DFT results

Task: estimate the r2SCAN+U result for TlSr2MnO5 [Ima2].
Answer: V/N 13.9 Å³/atom

Task: estimate the r2SCAN+U fit to orders, Monte Carlo result for CdCoTc2O6 [R3] (transition: Curie).
Answer: T_C (energy-mapping method) 506 K

Task: estimate the DFT-r2SCAN result for TiCu4Be [R3m].
Answer: modulus of rigidity 88 GPa and Young's modulus of elasticity 223 GPa

Task: estimate the PBEsol+DMFT at 600 K with a fixed double counting, paramagnetic result for Ti3VNi4Sn4 [P-43m] (double counting: fixed, kelvin: 600).
Answer: energy gap from paramagnetic DMFT 0.0 eV, mass enhancement m*/m from DFT+DMFT 1.4, DMFT Sommerfeld coefficient C_el/T per formula unit 24.3 mJ/(mol K²), largest long-time local moment (z component, paramagnetic DMFT) 0.9 μB and largest instantaneous local magnetic moment along one axis from DMFT 2.15 μB

Q: What does AFQMC on cohesion (with the RPA's size correction) give for disodium diselenide [P63/mmc]?
A: The AFQMC atomization energy per atom is 2.83 eV atom⁻¹ and the correlation fraction of the cohesive energy (E_coh^corr/E_coh) is 40 %.

Task: estimate the DFT-r2SCAN result for K3Ta3O6(BO3)2 [P-62m].
Answer: density ρ 5.54 g cm⁻³ and E_coh 6.51 eV atom⁻¹
As measured, K3Ta3O6(BO3)2 (P-62m) has a density of 5.61 g/cm³ (single crystal, measured density).

Q: What does G₀W₀@r2SCAN, before the exciton give for Ba3Se2Cl2 [R-3m]?
A: The calculated G0W0 band gap without excitonic effects is 4.60 eV.

Q: What does r2SCAN+rVV10 give for FeRuF6 [P21/c]?
A: The magnetization M is 0.00 Bohr magnetons per atom.

Q: What does DFT-r2SCAN give for Cs2Al2As2O7 [Imm2]?
A: The ΔE_f is -2.31 eV atom⁻¹.

Q: What does DFT-r2SCAN give for BaAgPb [P-6m2]?
A: The magnetization M is 0.00 Bohr magnetons per atom.

Q: What does DFT-PBE give for nevskite (bismuth monoselenide)?
A: The ΔE_f is -0.32 eV atom⁻¹.
In the lab, it shows a formation enthalpy of -48.1 kJ/mol (298.15 K, direct synthesis calorimetry).

Task: estimate the PBEsol, harmonic result for Pb3Ta4O13 [R3m] (element: Pb).
Answer: lowest zone-centre optic phonon wavenumber calculated with PBEsol (negative when imaginary) 33 1/cm, PBEsol wavenumber of the highest mode at q = 0 with no LO-TO correction 876 1/cm, lowest phonon frequency at cell-doubling q-points (PBEsol, negative if imaginary) 33 1/cm, PBEsol frequency of the most unstable phonon mode (negative, or 0 if no mode is unstable) 0 1/cm, ω_max (PBEsol phonons) 884 1/cm and average phonon frequency (PBEsol) 315 1/cm

Task: estimate the DFT-r2SCAN result for ZrAsTe [Immm].
Answer: modulus of rigidity 51.7 GPa and Young's modulus of elasticity 115 GPa

Q: What does DFT-HSE06 give for PbC4F2 [P-1]?
A: The calculated E_gap is 0.00 eV.

Q: What does DFT-HSE06 give for Li2ZnTiO4 [P2/m]?
A: The ΔE_f is -2.37 eV atom⁻¹.

Q: What does DFT-r2SCAN give for YCo2Ni [R-3m]?
A: The ΔE_f is -0.18 eV atom⁻¹.

Task: estimate the DFT-PBE result for EuIn2 [P6/mmm].
Answer: maximum on-site magnetic moment 6.92 μB, saturation magnetization 1.00 T, Fermi-level spin polarization magnitude 27 % and energy of the lowest non-ferromagnetic order relative to the ferromagnetic state 19 meV per magnetic atom

Q: What does DFT-PBE give for LuCu3S3 [C2/m]?
A: The density ρ is 5.93 g cm⁻³ and the E_coh is 4.21 eV atom⁻¹.
When LuCu3S3 (trigonal, P-3) is measured, the density is 6.47 g/cm³ (X-ray).

Q: What does r2SCAN+U give for FeAl(BO3)2 [R-3]?
A: The V/N is 8.5 Å³/atom.

Task: estimate the DFT-HSE06 result for CaHfCl6 [P312].
Answer: calculated E_gap 5.52 eV

Q: What does r2SCAN+U give for Mn2Fe3VO8 [C2/m]?
A: The V/N is 14.5 Å³/atom.

Q: What does DFT-r2SCAN give for LuAuSb [P63/mmc]?
A: The modulus of rigidity is 30 GPa and the Young's modulus of elasticity is 81 GPa.

Q: What does r2SCANh give for Li7N2F [Cmmm]?
A: The ΔE_f is -0.83 eV atom⁻¹.

Q: What does DFT-PBEsol give for CuMnGa4S8 [P1]?
A: The V/N is 20.0 Å³/atom.